amorphous SiO2 with 4.1 OH per nm², reaction O-H* + HfCl4 → O-HfCl3* + HCl at a full inhibitor layer of 1,3-dimethylimidazol-2-ylidene (bound by IMe + H* → C5H9N2*; 0.7 per nm²), 1.45 nm² cell, gas at 10 Pa / transition-state theory on optB88-vdW//r²SCAN+rVV10 (remark: not checked against measurements; one patch of a glass that a learned potential made; the slab has a lower form; with estimated vibrations) / log10(r_net / s⁻¹) per site at 150 °C, competing reactions neglected 3.6 / log10(r_net / s⁻¹) per site at 250 °C, competing reactions neglected 4.1 / log10(r_net / s⁻¹) per site at 350 °C, competing reactions neglected 4.1